ScIn<sub>3</sub>O<sub>6</sub> (space group R3, rhombohedral) by HSEsol -> calculated direct gap E<sub>g</sub>,dir 3.451 eV